| compound | space group | system | method | remark | result |
|---|---|---|---|---|---|
| splitting of SiF₂CH₃* into CH₃* and SiF₂* on the tetragonal WSi₂(112) surface with silicon as the outermost layer | - | - | harmonic transition-state theory on RPBE//rev-vdW-DF2 | only an estimate, as no saddle converged | decadic logarithm of the forward rate coefficient in s⁻¹ at 200 °C -0.8; decadic logarithm of the forward rate coefficient in s⁻¹ at 300 °C 1.4; decadic logarithm of the forward rate coefficient in s⁻¹ at 400 °C 2.9; log10 kb (s⁻¹ per site, unit coverages) at 300 °C 2.2 |
| complexation equilibrium [Zn(H₂O)₆]²⁺ + C₃H₂O₄²⁻ ⇌ [Zn(C₃H₂O₄)(H₂O)₄] + 2 H₂O in water | - | ligand, in any protonation state: malonate | r2SCAN-D4/SMD//B3LYP-D4 with no outer waters | the same calculation in ωB97M-V/SMD missed its lab check; the method's mean absolute error on like measurements is 8.8 log units | log stability constant (log₁₀ K) at 25 °C 13.3 |
| a-InGaO (In:Ga = 1:1) | - | O atom (bonded to 3 In and 1 Ga; 3.95 Å from the defect) at interstitial H (charge -1; as H on metal; nearest metals Ga at 1.7 Å, In at 2.0 Å, Ga at 3.3 Å, In at 3.3 Å and In at 3.4 Å) | r2SCAN | not checked against measurements; a learned potential made the glass; usually not the lowest form at this charge; without the cell's charged background, about 0.2 eV higher per unit of positive charge; with the core hole its sign may differ | initial-state contribution to the O 1s binding energy shift from the average over O atoms in the defect-free film -0.05 eV; O 1s binding energy shift in the initial-state approximation, relative to the same atom without the defect -0.21 eV |
| monoclinic (P21/c) ZrO2 with Gd on 3.12% of the cation sites and Ta on 3.12% of the cation sites | - | stress-free, one quasi-random Zr30GdTaO64 cell | r2SCAN+rVV10 | - | monoclinic β angle 99.0 degrees; volume per cation site 35.10 Å^3 |
| gaseous Zr(NH2)3⁻ | - | singlet, anion of: triamidozirconium | ωB97X-D3(BJ) | - | Hirshfeld charge of the zirconium atom -0.03 e; minimum Hirshfeld charge of any NH2 ligand -0.33 e; maximum Hirshfeld group charge q(NH2) of an individual amido ligand -0.30 e |
| clean (001) face of TiSi₂ in the C54 structure | - | C atom (bonded to 3 H and Ga, and to Ti of the surface; one of 2 alike) of intact adsorbed GaMe3, at a coverage of 0.64/nm² | PBEsol ΔSCF on r2SCAN+rVV10 geometries | not checked against measurements; the thin slab distorts; the surface is metastable, as it has a lower form; at best metastable, as a reacted form is lower | chemical shift ΔEb of the C 1s core level, vacuum-referenced by adding the adsorbate-free surface's work function, relative to C bound to 3 H and Ga in an isolated Ga(CH3)3 molecule -1.77 eV |
| gaseous EtCp | - | name: ethylcyclopentadienyl radical | binary-encounter-Bethe (BEB) theory on Hartree-Fock orbitals with an ωB97M-V threshold | not checked against measurements; its ionization threshold is unsure | Maxwellian electron-impact ionization rate coefficient at Te = 2 eV 6.1e-16 m³/s; Maxwellian electron-impact ionization rate coefficient at Te = 3 eV 3.9e-15 m³/s; Maxwellian electron-impact ionization rate coefficient at Te = 5 eV 2.2e-14 m³/s; Maxwellian electron-impact ionization rate coefficient at Te = 10 eV 1.1e-13 m³/s |
| Mo5Si3 | I4/mcm | interstitial Si | RPBE + defect scattering theory | not checked against measurements; less reliable, as a host atom has left its site | average residual resistivity per at.% over crystal directions, dilute limit 65.1 μΩ cm per at.% |
| otherwise clean Si(001)-(2×1) with one subsurface Ga atom directly below the reaction site | - | reaction H* + H* → H2(g) (recombinative desorption) at the two atoms of one dimer (Si-H and Si-H), 2.36 nm² surface cell | r2SCAN+rVV10 | not checked against measurements | reaction energy with products at infinite separation 2.05 eV; E_rxn, adsorbed final state, no desorption 2.00 eV; desorption energy of the volatile product 0.05 eV |
| gaseous WF2 | - | name: tungsten difluoride | ωB97M-V//ωB97X-D3(BJ) | not checked against measurements; a ground state's spin is unsure | ionisation energy (vertical) 8.87 eV; IP_ad 8.76 eV; VEA 0.90 eV; electron affinity (adiabatic) 0.95 eV; anion VDE 1.34 eV |
| amorphous In-Ga-Zn oxide (In:Ga:Zn = 1:2:1) | - | In atom (bonded to 6 O; 3.95 Å from the defect) at interstitial H (charge +1; as a hydroxyl; nearest metals Ga at 2.3 Å, Zn at 2.4 Å, Ga at 2.5 Å, Zn at 2.7 Å and Ga at 2.9 Å) | LAK on r2SCAN geometries | such values missed their lab check, which had only other elements; a learned potential made the glass | ¹¹⁵In NMR quadrupolar coupling parameter C_Q 101 MHz |
| the reaction CCHCHCHCHC* → CCHCHCCHC* + H* on Ru(0001) | - | - | optB88-vdW//rev-vdW-DF2 | the same calculation in rev-vdW-DF2 missed its lab check | transition-state energy relative to the adsorbed reactant 0.61 eV |